{"compound": "amorphous InGaZnO4 with a low mass density of 5.53 g cm⁻³", "system": "O atom (bonded to 2 In and 1 Zn at 1.91 to 2.08 Å), melt-quench model no. 2, without defects", "method": "HSE06 on r2SCAN geometries", "remark": "such values missed their lab check; a learned potential made the glass", "¹⁷O quadrupole coupling constant (C_Q) [MHz]": 4.94}